PBE run on AlBAsSb in No. 160 (remark: without LO-TO splitting) finished: maximum zone-center phonon frequency (no LO-TO splitting) = 585 cm^-1